formula  space group  system  theory  remark  result
clean Cu₂O(111) slab  -  Cl atom (bonded to Cu of the surface) of reacted SiMe3Cl (split into C3H9Si (on Cu and O) and Cl (on Cu)), θ = 0.81 nm⁻²  HSE06 ΔSCF on r2SCAN+rVV10 geometries  its lab check passed, but had no case like this; another termination may be more stable; the surface is metastable, as it has a lower form; includes a rearrangement of the slab; other products may be lower  E_B(Cl 2p3/2) (adsorbate-free surface E_vac = 0, calibrated to one experimental line) 203.05 eV
a-InGaZnO₄ (6.9 OH/nm²)  -  C atom (in C6H15O3Ti; bonded to H, O and 2 C; one of 2 alike) of the adsorbed product of the step O-Ti(OiPr)3* + H2O → O-Ti(OH)(OiPr)2* + iPrOH (earlier: Ti(OiPr)4 binds at O-H and loses OiPr as iPrOH), θ = 0.86 nm⁻²  r2SCAN ΔSCF on r2SCAN+rVV10 geometries  not checked against measurements; one small patch, and a learned potential made the glass; the surface is metastable, as it has a lower form; the product may have lower forms  core-level C 1s binding-energy shift (relative to C bonded to H, O and 2 C in gaseous Ti(OiPr)4) -0.36 eV; initial-state part of the C 1s shift (relative to C bonded to H, O and 2 C in gaseous Ti(OiPr)4) 0.39 eV; final-state (screening) part of the C 1s shift (relative to C bonded to H, O and 2 C in gaseous Ti(OiPr)4) -0.75 eV
gaseous SiF3(hmds)  -  name: (bis(trimethylsilyl)amino)trifluorosilane  binary-encounter-Bethe (BEB) theory on Hartree-Fock orbitals with an ωB97M-V threshold  not checked against measurements  σ_ion (total, electron impact, 10 eV) 0.0515 Å²; σ_ion (total, electron impact, 12 eV) 0.342 Å²; σ_ion (total, electron impact, 15 eV) 1.87 Å²; σ_ion (total, electron impact, 20 eV) 7.61 Å²; σ_ion (total, electron impact, 30 eV) 17.2 Å²; σ_ion (total, electron impact, 50 eV) 25.8 Å²
unmodified RuO₂ (110) surface  -  ordered monolayer of the thiol C6H6S (R-SH → RS* + H*, R = phenyl, H* on a surface anion), molecular coverage 5.1 nm⁻², 2 per periodic cell  rev-vdW-DF2  this kind of calculation missed its lab check; r2SCAN+rVV10's magnetism here may be an artefact; such tilts were far too large; without spin, though the layer may be magnetic  mean polar angle of the tail axes w.r.t. the surface normal 31 °
H₂ adsorbate on the silicon-terminated (110) face of Mo₃Si already covered by 14.8 additional silicon atoms per square nanometer  -  surface cell area 1.35 nm²  rev-vdW-DF2  this method missed its lab check on clean surfaces; the layer has a lower arrangement that the search missed  E_ads (negative if bound) -0.07 eV
near-interfacial oxygen vacancy in the HfO₂/Ge(001) system  -  0.4 Å into the amorphous HfO2 from interface 1, the upper (001) face of Ge against HfO2, at a site bonded to 2 Ge + 1 Hf  r²SCAN  one site in one model; one charge is only metastable; the same calculation in HSE06 missed its lab check  0/-2 CTL with respect to the VBM of Ge 0.50 eV
amorphous oxide with a metal composition of In:Ga:Zn = 1:4:1  -  O atom (bonded to 1 In and 2 Ga; 3.00 Å from the defect) at interstitial H (charge -1; as a hydroxyl; nearest metals Ga at 2.4 Å, Ga at 2.5 Å, Ga at 2.6 Å, Ga at 3.0 Å and In at 3.1 Å)  r²SCAN  not checked against measurements; a learned potential made the glass; metals trap two of the electrons, and in HSE06 such forms are almost never as stable as charge +1; without the cell's charged background, about 0.2 eV higher per unit of positive charge; with the core hole its sign may differ  initial-state O 1s binding energy relative to the average for oxygen in the defect-free film -0.14 eV; ΔE_B(O 1s, initial state) with respect to the same site in the defect-free cell 0.28 eV
iridium monosilicide  #62  one P atom captured by the Ir monovacancy, P adjacent to 5 Ir, after one lattice Si hops into the Ir vacancy, counting the cost of creating the vacancy, PH₃ as P source with H₂ evolved, pure Ir as sink for the removed atom  r2SCAN+rVV10 on rescaled r2SCAN geometries  not checked against measurements  heat of solution without zero-point correction 1.82 eV; solution energy including r2SCAN zero-point energy 1.64 eV
ZrO₂:La,Ta (6.25 and 6.25 cat%, respectively) in the monoclinic P21/c phase  -  epitaxial constraint: polar phase (001), biaxial strain 0%, orientation of lowest energy for this phase, 1 SQS, Zr₂₈La₂Ta₂O₆₄  LDA  not checked against measurements  energy difference from the polar Pca2_1 film, E − E_film(Pca2_1) -16.5 meV per formula unit
initially bare W(110), then modified (added H: 21.2 per nm²)  -  recoil ejection of W from the surface, kick along the outward normal to the W atom, which has 10 W-W and 4 W-H bonds to the surface and lies 1.21 Å below the highest atom, 0.85 nm² cell at 0 K, one trajectory after a recoil of 10.82 eV, the departing fragment being the kicked atoms with any ligands that hung on them, less any that have broken away  r2SCAN molecular dynamics  -  largest surface-ward force on the departing fragment 3.89 eV/Å; Δz at F_max for the departing fragment 2.26 Å
bare Ti(0001)  -  C atom (in C5H7O; bonded to 2 C and O, and to 2 Ti of the surface) of reacted acetylacetone (enol) (split into C5H7O (on Ti), O (on Ti) and H (on Ti)), coverage 0.84 per nm²  r2SCAN on r2SCAN+rVV10 geometries  other products may be lower  Q_Bader of C (ground state) -0.08 e; Bader atomic charge q(C) in the core-hole final state, hole charge counted -0.85 e; screening electrons gained by the adsorbate with the core hole (Bader count, which overstates charge transfer) 0.77
disilicon dinitride oxide  #36  F-P pair (F_O–P_Si), charge +1, spin 1/2, about C1 symmetry, nucleus: F with 1 Si at 1.60 Å, part of the defect, 2.86 Å from the atom with the most spin  r2SCAN on HSE06 geometries  in a test radical the isotropic part was over 25% off the all-electron value  a_iso(¹⁹F) 4.74 MHz; ¹⁹F dipolar hyperfine coupling T (A∥ = A_iso + 2T) 1.10 MHz